Computed values

DFT (r2SCAN) gives Ag2CuAl4 in R-3m a volume per atom of 16 A^3/atom.